{"formula": "orthorhombic TaOSe", "sg": "Cmmm, No. 65", "xc": "PBE", "DOS within ~0.2 eV of E_F [states/eV per atom]": 0.503}
{"formula": "tetragonal Co3Cu3Cd2N2", "sg": "P-4m2, No. 115", "case": "biaxial ε_∥ = +0.8%, (001) plane", "xc": "PET-OMat-S (machine-learned potential)", "strain energy [meV/atom]": 1.099, "⟨σ_∥⟩ (tension positive) [GPa]": 1.827}